Calculated properties

compound	space group	case	method	remark	result
TiAl3	I4/mmm	Mg on Al's site, the lowest of the inequivalent sites	DFT (r2SCAN)	not checked against measurements	defect formation energy of dissolved Mg, chemical potentials fixed by bulk Mg and bulk Al 1.06 eV
gas-phase reaction SeCl(NMe2) → SeCl + NMe2	-	-	a collision-limit estimate on ωB97M(2)//PBE0-D3(BJ)	not checked against measurements	maximum possible log10 k∞ at 200 °C, k∞ in s⁻¹ -7.8; maximum possible log10 k∞ at 300 °C, k∞ in s⁻¹ -3.3; maximum possible log10 k∞ at 400 °C, k∞ in s⁻¹ -0.1
Si(100)-(2×1) surface with every surface dimer terminated by one H per atom	-	etch step H(g) → H (on the site's own Si), with the surface's Ge-Si parted (the first reaction of H• near the Si-Si dimer bond of (*Ge)(*Si)(*SiH)SiH; Ge in place of one of the site's Si neighbours), 1.18 nm² supercell	r²SCAN+rVV10	-	ZPVE correction to ΔE_rxn (product relative to separated reactants) 0.20 eV
interstitial H in amorphous InGaZnO4 of low density (5.53 g/cm³)	-	mean over sites	HSE06 + transition-state theory with r²SCAN prefactors	a learned potential made the glass; not checked against measurements; only 10 of 32 sites gave a value; in r2SCAN it would probably ionise first at some sites; a larger cell would probably lower r2SCAN's barrier at some sites	log10(rate/s⁻¹) at T = 100 °C, hydroxyl formation from H bound to metal, lowest-barrier hop, defect charge -1 -0.3; log10(rate/s⁻¹) at T = 250 °C, hydroxyl formation from H bound to metal, lowest-barrier hop, defect charge -1 3.6; log10(rate/s⁻¹) at T = 400 °C, hydroxyl formation from H bound to metal, lowest-barrier hop, defect charge -1 5.8
alpha-Al2O3	R-3c	F on O's site, charge 0, spin 1/2, about C2 symmetry, nucleus: O with 4 Al at 1.87 to 1.99 Å, 1.89 Å from the atom with the most spin, mean of 2 alike	hybrid DFT (HSE06)	this charge is never the stable one	¹⁷O hyperfine coupling (A_xx + A_yy + A_zz)/3 -52.3 MHz; uniaxial hyperfine constant b of the oxygen-17 nucleus (A∥ = a + 2b) -2.47 MHz; C_Q(¹⁷O) 2.77 MHz; nuclear quadrupole coupling asymmetry η 0.36; N↑ − N↓ in the atom's Voronoi cell 0.023 electrons; s-projected spin magnetization within the atom's PAW sphere 0.005 electrons
the reaction Ni(CH2CHCH2)(Cp)* → Ni(CH2CHCH2)* + (Cp)* on Ni(111)	-	-	r²SCAN+rVV10//rev-vdW-DF2	this method puts whole depositions too far uphill	reaction energy at infinite separation of the adsorbed species -1.48 eV
an adlayer of NH2 on Rh(211)	-	1.07 nm² cell	rev-vdW-DF2	lies above a mixture of thinner and denser layers in rev-vdW-DF2	mean formation energy per adsorbate at 16.9 per nm², against NH3(g) and H2(g) 0.40 eV
initially bare RuAl(110), after adsorbing 1.0 O per nm²	-	reaction O(g) → O(surface), 1.00 nm² cell	RPBE//r²SCAN+rVV10	r2SCAN+rVV10 missed its lab check; r2SCAN+rVV10's magnetism here may be an artefact	mean differential reaction energy over the range from zero to this coverage -5.49 eV
isolated system of one neutral magnesium atom and one neutral rhodium atom	-	state: lowest found, energy reference: free atoms	scalar-relativistic r²SCAN	not checked against measurements	potential energy of interaction with the atoms 0.5 Å apart 1041.8 eV; potential energy of interaction with the atoms 0.6 Å apart 587.8 eV; potential energy of interaction with the atoms 0.7 Å apart 354.8 eV; potential energy of interaction with the atoms 0.8 Å apart 222.4 eV; potential energy of interaction with the atoms 0.9 Å apart 141.6 eV; potential energy of interaction with the atoms 1 Å apart 89.72 eV
isolated system of one neutral sodium atom and one neutral palladium atom	-	state: lowest found, energy reference: free atoms	scalar-relativistic MP2	not checked against measurements	potential energy of interaction with the atoms 0.5 Å apart 988.9 eV; potential energy of interaction with the atoms 0.6 Å apart 555.2 eV; potential energy of interaction with the atoms 0.8 Å apart 206.8 eV; potential energy of interaction with the atoms 0.9 Å apart 131.8 eV; potential energy of interaction with the atoms 1 Å apart 84.41 eV; potential energy of interaction with the atoms 1.1 Å apart 54.02 eV
gaseous ZnFCl⁺	-	doublet, cation of: chlorofluorozinc	ωB97X-D3(BJ)	-	Zn–F distance 1.710 angstrom; Zn–Cl distance 2.257 angstrom; angle between the Zn–Cl and Zn–F bonds 180 degrees
polar orthorhombic (Pca21) ZrO2 with Mg on 3.12% of the cation sites and Nb on 6.25% of the cation sites	-	fully relaxed Zr29Nb2MgO64 supercell, one special quasi-random structure	r²SCAN+rVV10	-	volume per cation 33.65 Å³; mean polar displacement of the anions from their fluorite sites 0.284 angstrom
bond cleavage in adsorbed SiH2N(C(CH3)(NCH(CH3)2))(CH(CH3)2) yielding the adsorbates SiHN(C(CH3)(NCH(CH3)2))(CH(CH3)2) and H on CoSi(100) with mixed Co/Si termination	-	-	harmonic transition-state theory on optB88-vdW//rev-vdW-DF2	the same calculation in rev-vdW-DF2 missed its lab check on barriers	log10 k_fwd (s⁻¹) at 200 °C 8.7; log10 k_fwd (s⁻¹) at 300 °C 9.4; log10 k_fwd (s⁻¹) at 400 °C 9.9; common logarithm of the rate constant of the back reaction in s⁻¹ per site, at 300 °C and unit coverages 12.0
one F atom filling a single Si vacancy in the top atomic layer of the Si-terminated (011) facet of IrSi	-	b < a < c setting, F relaxes off-site	rev-vdW-DF2	this method missed its lab check on pure metals; metastable, as a structure with a displaced host atom lies lower	formation energy of substitutional F on the Si site relative to HF(g) − 1/2 H2(g) and Si(s) 2.45 eV; energy change on moving the impurity to this site from an equivalent site 4.5 Å below the surface -1.92 eV
Ru(CH2CHCHCH2) adsorbed on Ru(0001) precovered with 11.8 O per nm²	-	1.02 nm² cell	RPBE//rev-vdW-DF2	the same calculation in rev-vdW-DF2 missed its lab check on clean surfaces	formation energy with Ru(s), CH4(g) and H2(g) as reference states 5.94 eV; change in adsorption energy relative to the clean surface (positive = weaker binding) 0.77 eV
2H-aluminum nitride	-	N_i defect, charge -3, atom: N with 5 Al at 1.78 to 2.03 Å, part of the defect	DFT (r2SCAN)	-	ground-state Bader charge of N -2.38 e; Bader charge difference Δq of N (defective minus pristine crystal) 0.02 e